Y-Rh-Sn compound Y₅RhSn₄ [Cmcm, #63] by r2SCAN → formation energy -0.83 eV per atom